- K3MnO3Se (R3c): DFT (r2SCAN) K/μ 2.05, v_l 4.03 km s⁻¹, transverse sound velocity 2.19 km s⁻¹, average sound velocity 2.45 km s⁻¹, characteristic Debye temperature Θ 260 K, minimum lattice contribution to the thermal conductivity 0.60 W/m-K
- rubidium neodymium sulfide (RbNdS2) (R-3m): r²SCAN+rVV10 K/μ 1.64, v_l 4.41 km s⁻¹, transverse sound velocity 2.55 km s⁻¹, average sound velocity 2.83 km s⁻¹, characteristic Debye temperature Θ 274 K, minimum lattice contribution to the thermal conductivity 0.56 W/m-K
- BiBr3 (C2/m): r²SCAN+rVV10 K/μ 1.91, v_l 1.95 km s⁻¹, transverse sound velocity 1.08 km s⁻¹, average sound velocity 1.20 km s⁻¹, characteristic Debye temperature Θ 109 K, minimum lattice contribution to the thermal conductivity 0.21 W/m-K
- Ba6AgAu2N (R3): DFT (r2SCAN) (remark: metallic, and in good metals electrons carry most of the heat) K/μ 3.13, v_l 2.41 km s⁻¹, transverse sound velocity 1.14 km s⁻¹, average sound velocity 1.28 km s⁻¹, characteristic Debye temperature Θ 112 K, minimum lattice contribution to the thermal conductivity 0.22 W/m-K
- Ca-Fe-Sn compound CaFe4Sn6 (I-42m): DFT (r2SCAN) (remark: metallic, and in good metals electrons carry most of the heat) K/μ 1.74, v_l 3.97 km s⁻¹, transverse sound velocity 2.27 km s⁻¹, average sound velocity 2.52 km s⁻¹, characteristic Debye temperature Θ 274 K, minimum lattice contribution to the thermal conductivity 0.63 W/m-K
- Nb-Ni-Rh-Al compound NbNi8RhAl2 (P4/mmm): DFT (r2SCAN) (remark: metallic, and in good metals electrons carry most of the heat) K/μ 2.08, v_l 6.41 km s⁻¹, transverse sound velocity 3.47 km s⁻¹, average sound velocity 3.87 km s⁻¹, characteristic Debye temperature Θ 508 K, minimum lattice contribution to the thermal conductivity 1.4 W/m-K
- Sm2Te4O11 (C2/c): DFT (r2SCAN) K/μ 1.50, v_l 4.14 km s⁻¹, transverse sound velocity 2.46 km s⁻¹, average sound velocity 2.73 km s⁻¹, characteristic Debye temperature Θ 328 K, minimum lattice contribution to the thermal conductivity 0.83 W/m-K
- Hf2TiNiIr2Al3 (Amm2): DFT (r2SCAN) (remark: metallic, and in good metals electrons carry most of the heat) K/μ 1.96, v_l 5.27 km s⁻¹, transverse sound velocity 2.91 km s⁻¹, average sound velocity 3.24 km s⁻¹, characteristic Debye temperature Θ 384 K, minimum lattice contribution to the thermal conductivity 0.98 W/m-K
- C4H4CuN4O6 (Pmna): r²SCAN+rVV10 K/μ 2.09, v_l 4.57 km s⁻¹, transverse sound velocity 2.47 km s⁻¹, average sound velocity 2.76 km s⁻¹, characteristic Debye temperature Θ 378 K, minimum lattice contribution to the thermal conductivity 1.1 W/m-K
- C9H8ClCoN3O3 (Cc): r²SCAN+rVV10 K/μ 2.46, v_l 4.63 km s⁻¹, transverse sound velocity 2.38 km s⁻¹, average sound velocity 2.66 km s⁻¹, characteristic Debye temperature Θ 358 K, minimum lattice contribution to the thermal conductivity 1.1 W/m-K
- Y-Zn-Sn compound YZnSn2 (P4/mmm): DFT (r2SCAN) (remark: metallic, and in good metals electrons carry most of the heat) K/μ 2.93, v_l 3.71 km s⁻¹, transverse sound velocity 1.80 km s⁻¹, average sound velocity 2.02 km s⁻¹, characteristic Debye temperature Θ 211 K, minimum lattice contribution to the thermal conductivity 0.50 W/m-K
- Ta-Mo-Mn compound Ta4MoMn (P4/mmm): DFT (r2SCAN) (remark: metallic, and in good metals electrons carry most of the heat) K/μ 2.50, v_l 4.87 km s⁻¹, transverse sound velocity 2.49 km s⁻¹, average sound velocity 2.78 km s⁻¹, characteristic Debye temperature Θ 327 K, minimum lattice contribution to the thermal conductivity 0.85 W/m-K